Task: estimate the PBE+D3(BJ) result for β-NaS (+3% biaxial strain parallel to (0001)).
Answer: electron effective mass m* 0.64 m₀

Task: estimate the DFT (PBE) result for ordered Mo₀.₇₅W₀.₂₅S₂ in Imm2, #44 (+1.5% [001] uniaxial strain) (remark: doubtful).
Answer: electron effective mass m* 0.61 m₀

Q: What does DFT-LDA give for KNaH₄N₂ in Pm, #6?
A: The electron effective mass m* is 0.40 m₀.

Q: What does DFT (PBE) give for BaSrSnZrO₆ in Pmmm, #47?
A: The electron effective mass m* is 0.39 m₀.

Task: estimate the r2SCAN meta-GGA result for SnGeC2 in Cm (-0.5% biaxial strain in the (001) plane).
Answer: electron effective mass m* 0.18 m₀

Q: What does DFT (PBE) give for Cu₂PbO₂ in C2/c, #15 (-1.5% biaxial strain parallel to (010))?
A: The electron effective mass m* is 0.43 m₀.

Task: estimate the DFT (PBEsol) result for In₃GaAlAs₅ in R3m, #160 (cell parameters taken from In₃GaAlP₅).
Answer: electron effective mass m* 0.05 m₀

Q: What does DFT (PBEsol) give for BaSrZr₂O₆ in Pmm2, #25?
A: The electron effective mass m* is 0.57 m₀.

Task: estimate the DFT (PBE) result for CsLiH₄SO₅ in Cm, #8 (-1.5% biaxial strain parallel to (001)).
Answer: electron effective mass m* 1.11 m₀

Q: What does TPSS give for Sr2AlNbO6 in P4/mmm (remark: doubtful)?
A: The electron effective mass m* is 0.39 m₀.

Q: What does DFT-LDA give for Al2GaP2As in P3m1 (-1.5% biaxial strain in the (10-10) plane)?
A: The electron effective mass m* is 0.34 m₀.

Q: What does r2SCAN meta-GGA give for cubic BaSnO₃ in Pm3̄m, #221 (-0.5% [001] uniaxial strain)?
A: The electron effective mass m* is 0.19 m₀.
In the lab, BaSnO3 (cubic perovskite, Pm-3m) shows an electron mass of 0.36 m_e (film, 7.6e+20 carriers per cm³, heavily n-type doped, nonparabolic band).